{"compound": "Ca₂Rh₄SnSb₃", "space_group": "P4̄m2", "method": "DFT (r2SCAN)", "mean Bader charge on calcium atoms [e]": 1.44, "mean Bader charge on rhodium atoms [e]": -0.85, "mean Bader charge on tin atoms [e]": 0.41, "mean Bader charge on antimony atoms [e]": 0.03}
{"compound": "Rb₂LiGdCl₆", "space_group": "Fm3̄m", "method": "r2SCAN+rVV10", "mean Bader charge on rubidium atoms [e]": 0.89, "mean Bader charge on lithium atoms [e]": 0.91, "mean Bader charge on gadolinium atoms [e]": 2.07, "mean Bader charge on chlorine atoms [e]": -0.79}
{"compound": "RbCu₂MoBr₈", "space_group": "P1̄", "method": "r2SCAN+U+rVV10", "mean Bader charge on rubidium atoms [e]": 0.88, "mean Bader charge on copper atoms [e]": 0.83, "mean Bader charge on molybdenum atoms [e]": 1.53, "mean Bader charge on bromine atoms [e]": -0.51}
{"compound": "LiHfNiGa", "space_group": "F-43m", "method": "DFT (r2SCAN)", "mean Bader charge on lithium atoms [e]": 0.81, "mean Bader charge on hafnium atoms [e]": 1.34, "mean Bader charge on nickel atoms [e]": -1.42, "mean Bader charge on gallium atoms [e]": -0.73}
{"compound": "NbNi₂B₄", "space_group": "Immm", "method": "DFT (r2SCAN)", "mean Bader charge on niobium atoms [e]": 1.52, "mean Bader charge on nickel atoms [e]": 0.24, "mean Bader charge on boron atoms [e]": -0.50}
{"compound": "LaNi9Si2", "space_group": "I41/amd", "method": "DFT (r2SCAN)", "mean Bader charge on lanthanum atoms [e]": 1.55, "mean Bader charge on nickel atoms [e]": -0.26, "mean Bader charge on silicon atoms [e]": 0.40}
{"compound": "Ti₂WO₆", "space_group": "C2/m", "method": "r2SCAN+U", "mean Bader charge on titanium atoms [e]": 2.36, "mean Bader charge on tungsten atoms [e]": 2.62, "mean Bader charge on oxygen atoms [e]": -1.22}
{"compound": "MgHf₂Cu₆", "space_group": "P6/mmm", "method": "DFT (r2SCAN)", "mean Bader charge on magnesium atoms [e]": 1.58, "mean Bader charge on hafnium atoms [e]": 1.39, "mean Bader charge on copper atoms [e]": -0.73}
{"compound": "Ni₃Cu₄Ge₂", "space_group": "P6̄2m", "method": "DFT (r2SCAN)", "mean Bader charge on nickel atoms [e]": -0.04, "mean Bader charge on copper atoms [e]": 0.02, "mean Bader charge on germanium atoms [e]": 0.02}
{"compound": "HoNiGe", "space_group": "Pnma", "method": "DFT (r2SCAN)", "mean Bader charge on holmium atoms [e]": 1.56, "mean Bader charge on nickel atoms [e]": -0.66, "mean Bader charge on germanium atoms [e]": -0.91}
{"compound": "TlAgTiF₆", "space_group": "P3", "method": "DFT (r2SCAN)", "mean Bader charge on thallium atoms [e]": 0.94, "mean Bader charge on silver atoms [e]": 0.82, "mean Bader charge on titanium atoms [e]": 2.53, "mean Bader charge on fluorine atoms [e]": -0.71}
{"compound": "FePd2Pt", "space_group": "P21/m", "method": "DFT (r2SCAN)", "mean Bader charge on iron atoms [e]": 0.90, "mean Bader charge on palladium atoms [e]": -0.17, "mean Bader charge on platinum atoms [e]": -0.56}
{"compound": "CrTiAsO6", "space_group": "P-31c", "method": "r2SCAN+U", "mean Bader charge on chromium atoms [e]": 1.98, "mean Bader charge on titanium atoms [e]": 2.39, "mean Bader charge on arsenic atoms [e]": 2.89, "mean Bader charge on oxygen atoms [e]": -1.21}
{"compound": "Na₃Eu₂(BO₃)₃", "space_group": "Amm2", "method": "DFT (r2SCAN)", "mean Bader charge on sodium atoms [e]": 0.89, "mean Bader charge on europium atoms [e]": 2.14, "mean Bader charge on boron atoms [e]": 2.39, "mean Bader charge on oxygen atoms [e]": -1.57}
{"compound": "Sr₂InO₃Br", "space_group": "P4/nmm", "method": "r2SCAN+rVV10", "mean Bader charge on strontium atoms [e]": 1.59, "mean Bader charge on indium atoms [e]": 1.87, "mean Bader charge on oxygen atoms [e]": -1.42, "mean Bader charge on bromine atoms [e]": -0.79}
{"compound": "BaIrGe₂", "space_group": "Cmcm", "method": "DFT (r2SCAN)", "mean Bader charge on barium atoms [e]": 1.24, "mean Bader charge on iridium atoms [e]": -1.17, "mean Bader charge on germanium atoms [e]": -0.03}
{"compound": "FeRhSe2", "space_group": "P-4m2", "method": "r2SCAN+rVV10", "mean Bader charge on iron atoms [e]": 0.85, "mean Bader charge on rhodium atoms [e]": -0.08, "mean Bader charge on selenium atoms [e]": -0.38}
{"compound": "Gd3Rh2Cd3", "space_group": "P-62m", "method": "DFT (r2SCAN)", "mean Bader charge on gadolinium atoms [e]": 1.44, "mean Bader charge on rhodium atoms [e]": -1.47, "mean Bader charge on cadmium atoms [e]": -0.45}
{"compound": "Y₂IrPdAl₄", "space_group": "Amm2", "method": "DFT (r2SCAN)", "mean Bader charge on yttrium atoms [e]": 1.67, "mean Bader charge on iridium atoms [e]": -4.35, "mean Bader charge on palladium atoms [e]": -3.24, "mean Bader charge on aluminum atoms [e]": 1.06}
{"compound": "Na2NbS3", "space_group": "P-1", "method": "DFT (r2SCAN)", "mean Bader charge on sodium atoms [e]": 0.86, "mean Bader charge on niobium atoms [e]": 1.86, "mean Bader charge on sulfur atoms [e]": -1.19}
{"compound": "HfCoRu₂B", "space_group": "P4/mmm", "method": "DFT (r2SCAN)", "mean Bader charge on hafnium atoms [e]": 1.77, "mean Bader charge on cobalt atoms [e]": -0.11, "mean Bader charge on ruthenium atoms [e]": -0.65, "mean Bader charge on boron atoms [e]": -0.36}
{"compound": "C15 NaPt₂", "method": "DFT (r2SCAN)", "mean Bader charge on sodium atoms [e]": 0.83, "mean Bader charge on platinum atoms [e]": -0.42}
{"compound": "BiCm₃O₇", "space_group": "Cmcm", "method": "DFT (r2SCAN)", "mean Bader charge on bismuth atoms [e]": 2.57, "Bader partial charge averaged over Cm sites [e]": 2.15, "mean Bader charge on oxygen atoms [e]": -1.29}
{"compound": "Cu3Mn5Cl16", "space_group": "Cm", "method": "r2SCAN+U", "mean Bader charge on copper atoms [e]": 1.03, "mean Bader charge on manganese atoms [e]": 1.46, "mean Bader charge on chlorine atoms [e]": -0.65}
{"compound": "Cs2SiH4F2", "space_group": "C2/m", "method": "DFT (r2SCAN)", "mean Bader charge on cesium atoms [e]": 0.86, "mean Bader charge on silicon atoms [e]": 3.01, "mean Bader charge on hydrogen atoms [e]": -0.73, "mean Bader charge on fluorine atoms [e]": -0.91}
{"compound": "LaGa2Ge2", "space_group": "I4/mmm", "method": "DFT (r2SCAN)", "mean Bader charge on lanthanum atoms [e]": 1.56, "mean Bader charge on gallium atoms [e]": -0.08, "mean Bader charge on germanium atoms [e]": -0.70}
{"compound": "TiVAl₂", "space_group": "P4/mmm", "method": "DFT (r2SCAN)", "mean Bader charge on titanium atoms [e]": 0.73, "mean Bader charge on vanadium atoms [e]": 0.25, "mean Bader charge on aluminum atoms [e]": -0.49}
{"compound": "silver fluorosulfonate", "space_group": "C2/m", "method": "r2SCAN+rVV10", "mean Bader charge on silver atoms [e]": 0.81, "mean Bader charge on sulfur atoms [e]": 4.04, "mean Bader charge on oxygen atoms [e]": -1.37, "mean Bader charge on fluorine atoms [e]": -0.74}
{"compound": "Sr2Mn2CuAs2O2", "space_group": "I-4m2", "method": "DFT (r2SCAN)", "mean Bader charge on strontium atoms [e]": 1.50, "mean Bader charge on manganese atoms [e]": 1.13, "mean Bader charge on copper atoms [e]": 0.09, "mean Bader charge on arsenic atoms [e]": -1.28, "mean Bader charge on oxygen atoms [e]": -1.40}
{"compound": "Sc₂ZrFe₄Si₄", "space_group": "Immm", "method": "DFT (r2SCAN)", "mean Bader charge on scandium atoms [e]": 1.52, "mean Bader charge on zirconium atoms [e]": 1.62, "mean Bader charge on iron atoms [e]": -0.19, "mean Bader charge on silicon atoms [e]": -0.97}
{"compound": "CaAg(SeO₃)₂", "space_group": "C2/c", "method": "DFT (r2SCAN)", "mean Bader charge on silver atoms [e]": 0.98, "mean Bader charge on calcium atoms [e]": 1.68, "mean Bader charge on selenium atoms [e]": 2.02, "mean Bader charge on oxygen atoms [e]": -1.12}
{"compound": "La₂NbN₃", "space_group": "C2/c", "method": "DFT (r2SCAN)", "mean Bader charge on lanthanum atoms [e]": 1.71, "mean Bader charge on niobium atoms [e]": 1.67, "mean Bader charge on nitrogen atoms [e]": -1.70}